PET-OMat-S (machine-learned potential) run on MgYZn2In (I-4m2) finished: elastic stiffness constant C44 = 34.07 GPa, ν_VRH = 0.372, polycrystalline P-wave velocity = 3.812 km/s, vt (polycrystal) = 1.719 km/s, θD from elastic constants = 208.3 K
MACE-MPA-0 (machine-learned potential) run on TiAgAu (I4mm) finished: elastic stiffness constant C44 = 70.82 GPa, ν_VRH = 0.351
PET-MAD-S 1.6 (machine-learned potential) run on VCuAl₂ (P4/mmm) finished: elastic stiffness constant C44 = 109.3 GPa, ν_VRH = 0.218, polycrystalline P-wave velocity = 7.038 km/s, vt (polycrystal) = 4.228 km/s, θD from elastic constants = 586.9 K
PET-OMAD-S (machine-learned potential) run on Li₂HfWO₆ (R3̄) finished: elastic stiffness constant C44 = 97.40 GPa, ν_VRH = 0.242, polycrystalline P-wave velocity = 5.843 km/s, vt (polycrystal) = 3.406 km/s, θD from elastic constants = 510.6 K
PET-OMat-S (machine-learned potential) run on RbAu3Si (R3m) finished: elastic stiffness constant C44 = 6.08 GPa, ν_VRH = 0.400, polycrystalline P-wave velocity = 2.785 km/s, vt (polycrystal) = 1.137 km/s, θD from elastic constants = 132.7 K
HSE06 hybrid DFT run on HfTiMoZn (F4̄3m) finished: elastic stiffness constant C44 = 45.87 GPa, ν_VRH = 0.367, polycrystalline P-wave velocity = 4.669 km/s, vt (polycrystal) = 2.140 km/s, θD from elastic constants = 279.8 K
PET-OMAD-S (machine-learned potential) run on Ag₅Cu (P4/mmm) finished: elastic stiffness constant C44 = 59.36 GPa, ν_VRH = 0.364, polycrystalline P-wave velocity = 3.961 km/s, vt (polycrystal) = 1.833 km/s, θD from elastic constants = 245.3 K
EAM (force field) run on Co₄Ni₅ (I4/mmm) finished: elastic stiffness constant C44 = 113.7 GPa, ν_VRH = 0.316, polycrystalline P-wave velocity = 5.610 km/s, vt (polycrystal) = 2.910 km/s, θD from elastic constants = 435.8 K
PET-OMat-S (machine-learned potential) run on CeCoIrGe₂ (I4̄m2) finished: elastic stiffness constant C44 = 79.08 GPa, ν_VRH = 0.274, polycrystalline P-wave velocity = 4.599 km/s, vt (polycrystal) = 2.567 km/s, θD from elastic constants = 327.9 K
HISS run on Sr3SbBr3 (Pm-3m) finished: elastic stiffness constant C44 = 12.54 GPa, ν_VRH = 0.237, polycrystalline P-wave velocity = 3.655 km/s, vt (polycrystal) = 2.146 km/s, θD from elastic constants = 210.8 K
PET-OMAD-S (machine-learned potential) run on SrSn₂Te₃ (P3̄m1) finished: elastic stiffness constant C44 = 39.94 GPa, ν_VRH = 0.260, polycrystalline P-wave velocity = 3.402 km/s, vt (polycrystal) = 1.937 km/s, θD from elastic constants = 199.5 K
DFT (PBEsol) run on In₆N₂P₃As (P3m1) finished: elastic stiffness constant C44 = 27.39 GPa, ν_VRH = 0.322, Vickers hardness HV from an empirical formula = 4.526 GPa, polycrystalline P-wave velocity = 4.558 km/s, vt (polycrystal) = 2.334 km/s, θD from elastic constants = 276.8 K
SevenNet-l3i5 (machine-learned potential) run on La₂CuO₂ (I4/mmm) finished: elastic stiffness constant C44 = 7.66 GPa, ν_VRH = 0.365
PET-MAD-S 1.6 (machine-learned potential) run on Nb3RuN4 (P-3m1) finished: elastic stiffness constant C44 = 219.5 GPa, ν_VRH = 0.250, polycrystalline P-wave velocity = 7.608 km/s, vt (polycrystal) = 4.392 km/s, θD from elastic constants = 661.0 K
DFT (PBEsol) run on Mg₂LaCu (F4̄3m) finished: elastic stiffness constant C44 = 25.06 GPa, ν_VRH = 0.307, polycrystalline P-wave velocity = 4.133 km/s, vt (polycrystal) = 2.182 km/s, θD from elastic constants = 259.1 K
PET-OMAD-S (machine-learned potential) run on CuAu-type CuGaSe₂ finished: elastic stiffness constant C44 = 39.71 GPa, ν_VRH = 0.322, polycrystalline P-wave velocity = 4.287 km/s, vt (polycrystal) = 2.199 km/s, θD from elastic constants = 263.7 K [measured: CuGaSe2 (I-42d): Debye temperature 262 K (extrapolated to 0 K)]
SevenNet-l3i5 (machine-learned potential) run on BaCuTe₂ (I4̄m2) finished: elastic stiffness constant C44 = 16.11 GPa, ν_VRH = 0.328, polycrystalline P-wave velocity = 3.356 km/s, vt (polycrystal) = 1.698 km/s, θD from elastic constants = 181.0 K
DFT (PBEsol) run on ordered InP₀.₂₅As₀.₅Sb₀.₂₅ (I4̄2m) finished: elastic stiffness constant C44 = 34.66 GPa, ν_VRH = 0.294, Vickers hardness HV from an empirical formula = 3.917 GPa, polycrystalline P-wave velocity = 4.031 km/s, vt (polycrystal) = 2.178 km/s, θD from elastic constants = 235.8 K
PET-OMat-S (machine-learned potential) run on LiN₃ (R3̄m) (remark: doubtful: the cell is unstable against strain in DFT) finished: elastic stiffness constant C44 = 7.69 GPa, ν_VRH = 0.295, polycrystalline P-wave velocity = 5.449 km/s, vt (polycrystal) = 2.941 km/s, θD from elastic constants = 436.0 K
MACE-MPA-0 (machine-learned potential) run on SrTlB₂O₆ (R3̄) finished: elastic stiffness constant C44 = 25.67 GPa, ν_VRH = 0.346, polycrystalline P-wave velocity = 4.583 km/s, vt (polycrystal) = 2.223 km/s, θD from elastic constants = 311.8 K
PET-MAD-S 1.6 (machine-learned potential) run on ordered Cd₀.₂Zn₀.₈S₀.₈Se₀.₂ (R3m) finished: elastic stiffness constant C44 = 22.15 GPa, ν_VRH = 0.322, polycrystalline P-wave velocity = 4.789 km/s, vt (polycrystal) = 2.455 km/s, θD from elastic constants = 295.7 K
DFT (PBEsol) run on Ba₆GeO₈ (Fm3̄m) finished: elastic stiffness constant C44 = 36.77 GPa, ν_VRH = 0.292, polycrystalline P-wave velocity = 4.895 km/s, vt (polycrystal) = 2.655 km/s, θD from elastic constants = 325.1 K
DFT-LDA run on CuAu-type CuInS₂ finished: elastic stiffness constant C44 = 38.46 GPa, ν_VRH = 0.348, polycrystalline P-wave velocity = 4.956 km/s, vt (polycrystal) = 2.391 km/s, θD from elastic constants = 294.3 K [measured: CuInS2 (I-42d): Debye temperature 264 K (bulk)]
SevenNet-0 (machine-learned potential) run on Mg₄AuAg₂ (R3̄m) finished: elastic stiffness constant C44 = 13.66 GPa, ν_VRH = 0.362, polycrystalline P-wave velocity = 3.574 km/s, vt (polycrystal) = 1.661 km/s, θD from elastic constants = 204.1 K
MACE-MPA-0 (machine-learned potential) run on K₃NbO₄ (I4/mmm) finished: elastic stiffness constant C44 = 28.98 GPa, ν_VRH = 0.266, polycrystalline P-wave velocity = 5.798 km/s, vt (polycrystal) = 3.273 km/s, θD from elastic constants = 423.5 K
DFT (PBEsol) run on Mg₆TiO₈ (Fm3̄m) finished: elastic stiffness constant C44 = 120.0 GPa, ν_VRH = 0.209, polycrystalline P-wave velocity = 8.874 km/s, vt (polycrystal) = 5.381 km/s, θD from elastic constants = 822.4 K
PET-OMat-S (machine-learned potential) run on Ca2La4Mn2ON (I4/mmm) finished: elastic stiffness constant C44 = 36.85 GPa, ν_VRH = 0.267, polycrystalline P-wave velocity = 4.276 km/s, vt (polycrystal) = 2.410 km/s, θD from elastic constants = 270.1 K
PET-OMat-S (machine-learned potential) run on MgCd2SSe2 (P3m1) finished: elastic stiffness constant C44 = 31.19 GPa, ν_VRH = 0.281, polycrystalline P-wave velocity = 4.379 km/s, vt (polycrystal) = 2.416 km/s, θD from elastic constants = 286.9 K
Stillinger-Weber (force field) run on ordered Hg₀.₅Zn₀.₅Se (P4̄m2) finished: elastic stiffness constant C44 = 23.33 GPa, ν_VRH = 0.331, polycrystalline P-wave velocity = 3.546 km/s, vt (polycrystal) = 1.781 km/s, θD from elastic constants = 202.6 K
PET-OMat-S (machine-learned potential) run on Sc₃PdGa₅ (P6̄2m) finished: elastic stiffness constant C44 = 73.73 GPa, ν_VRH = 0.233, polycrystalline P-wave velocity = 5.297 km/s, vt (polycrystal) = 3.127 km/s, θD from elastic constants = 394.8 K
DFT (PBEsol) run on Ga₃Al₂N₂P₃ (I4̄m2) finished: elastic stiffness constant C44 = 77.81 GPa, ν_VRH = 0.269, Vickers hardness HV from an empirical formula = 9.317 GPa, polycrystalline P-wave velocity = 6.994 km/s, vt (polycrystal) = 3.932 km/s, θD from elastic constants = 517.2 K
PET-MAD-S 1.6 (machine-learned potential) run on Al₂B₂P₃Sb (R3m) finished: elastic stiffness constant C44 = 51.82 GPa, ν_VRH = 0.232, Vickers hardness HV from an empirical formula = 9.598 GPa, polycrystalline P-wave velocity = 7.317 km/s, vt (polycrystal) = 4.320 km/s, θD from elastic constants = 546.9 K